Calculated properties

r2SCAN gives SrZn2In3 intermetallic (space group C2/m) a R at λ = 450 nm of 66 %, a R at λ = 550 nm of 68 %, a R at λ = 633 nm of 67 % and a R at λ = 650 nm of 67 %. r²SCAN+rVV10 predicts that Rb2Cu2ZrSe4 (rubidium copper zirconium selenide) (space group C2/m) has a R at λ = 450 nm of 24 %, a R at λ = 550 nm of 28 %, a R at λ = 633 nm of 34 % and a R at λ = 650 nm of 35 %. r2SCAN gives Sr2PtCu3Ga4 (space group P-4m2) a R at λ = 450 nm of 63 %, a R at λ = 550 nm of 70 %, a R at λ = 633 nm of 74 % and a R at λ = 650 nm of 74 %. r2SCAN gives V2Ir2Pd (space group P4/mbm) a R at λ = 450 nm of 59 %, a R at λ = 550 nm of 58 %, a R at λ = 633 nm of 59 % and a R at λ = 650 nm of 59 %. r2SCAN predicts that LaRhSi2 (space group Cmcm) has a R at λ = 450 nm of 43 %, a R at λ = 550 nm of 47 %, a R at λ = 633 nm of 49 % and a R at λ = 650 nm of 49 %. r2SCAN predicts that CrCo3Ni4 intermetallic (space group I4/mmm) has a R at λ = 450 nm of 64 %, a R at λ = 550 nm of 67 %, a R at λ = 633 nm of 69 % and a R at λ = 650 nm of 69 %. r2SCAN gives Pd4Cu2Ag3 intermetallic (space group C2/m) a R at λ = 450 nm of 53 %, a R at λ = 550 nm of 58 %, a R at λ = 633 nm of 62 % and a R at λ = 650 nm of 62 %. r2SCAN predicts that LaCuAl2Si (lanthanum copper aluminum silicide) (space group I4mm) has a R at λ = 450 nm of 56 %, a R at λ = 550 nm of 54 %, a R at λ = 633 nm of 52 % and a R at λ = 650 nm of 54 %. r2SCAN gives LaYMg2 intermetallic (space group P4/mmm) a R at λ = 450 nm of 55 %, a R at λ = 550 nm of 58 %, a R at λ = 633 nm of 61 % and a R at λ = 650 nm of 62 %. r2SCAN gives Ca2Pt2Au intermetallic (space group C2/c) a R at λ = 450 nm of 45 %, a R at λ = 550 nm of 48 %, a R at λ = 633 nm of 48 % and a R at λ = 650 nm of 48 %. r2SCAN predicts that Sc2Pt4AlSn intermetallic (space group Amm2) has a R at λ = 450 nm of 45 %, a R at λ = 550 nm of 49 %, a R at λ = 633 nm of 53 % and a R at λ = 650 nm of 53 %. r2SCAN gives BaSr3Ag4 intermetallic (space group Im-3m) a R at λ = 450 nm of 51 %, a R at λ = 550 nm of 38 %, a R at λ = 633 nm of 33 % and a R at λ = 650 nm of 33 %.